Calculated properties

triclinic BaN3W [P1] by r²SCAN -> shortest N–N distance 1.35 Å, nearest-neighbour W–N distance 1.76 Å, nearest-neighbour Ba–N distance 2.65 Å
Cr5SnS8 [Cm] by r²SCAN -> nearest-neighbour Cr–S distance 2.34 Å, nearest-neighbour Sn–S distance 2.72 Å
tetragonal KS4Sc [P4/nbm] by r²SCAN -> shortest S–S distance 2.10 Å, nearest-neighbour Sc–S distance 2.72 Å, nearest-neighbour K–S distance 3.27 Å
Rb3YNp2S6 [C2/m] by r2SCAN+rVV10 -> nearest-neighbour Y–S distance 2.77 Å, nearest-neighbour Np–S distance 2.83 Å, nearest-neighbour Rb–S distance 3.31 Å
orthorhombic Ba4Ga3Ni [Pmm2] by r²SCAN -> nearest-neighbour Ni–Ga distance 2.34 Å, shortest Ga–Ga distance 2.53 Å, nearest-neighbour Ba–Ni distance 3.16 Å, nearest-neighbour Ba–Ga distance 3.26 Å
orthorhombic AgBr5CuK2 [Cmc21] by r2SCAN+U+rVV10 -> nearest-neighbour Cu–Br distance 2.39 Å, nearest-neighbour Ag–Br distance 2.74 Å, nearest-neighbour K–Br distance 3.17 Å
SrTaO2N [Ima2] by r²SCAN -> nearest-neighbour Ta–N distance 1.96 Å, nearest-neighbour Ta–O distance 1.98 Å, nearest-neighbour Sr–O distance 2.59 Å
monoclinic F7LaPd [P21/c] by r²SCAN -> nearest-neighbour Pd–F distance 1.91 Å, nearest-neighbour La–F distance 2.30 Å
tetragonal gadolinium pyrogermanate [P41212] by r²SCAN -> nearest-neighbour Ge–O distance 1.74 Å, nearest-neighbour Gd–O distance 2.25 Å
tetragonal InSr5Zn2 [I4/mcm] by r²SCAN -> shortest Zn–Zn distance 2.44 Å, nearest-neighbour Sr–Zn distance 3.42 Å, nearest-neighbour Sr–In distance 3.54 Å
Sc4FeAu [C2/c] by r²SCAN -> nearest-neighbour Sc–Fe distance 2.57 Å, nearest-neighbour Sc–Au distance 2.81 Å
RbTl2RuF6 [Pmmn] by r²SCAN -> nearest-neighbour Ru–F distance 1.99 Å, nearest-neighbour Rb–F distance 2.72 Å, nearest-neighbour Tl–F distance 2.74 Å
cubic CdO6Ra2W [Fm-3m] by r²SCAN -> nearest-neighbour W–O distance 1.93 Å, nearest-neighbour Cd–O distance 2.30 Å, nearest-neighbour Ra–O distance 3.00 Å
hexagonal Cl6LaNp [P-6] by r2SCAN+U -> nearest-neighbour Np–Cl distance 2.93 Å, nearest-neighbour La–Cl distance 2.95 Å
rhombohedral AgAu4MgZn2 [R-3m] by r²SCAN -> nearest-neighbour Mg–Au distance 2.71 Å, nearest-neighbour Au–Zn distance 2.75 Å, nearest-neighbour Ag–Au distance 2.80 Å
orthorhombic Co2FeHf2 [Immm] by r²SCAN -> nearest-neighbour Fe–Co distance 2.35 Å, nearest-neighbour Hf–Co distance 2.65 Å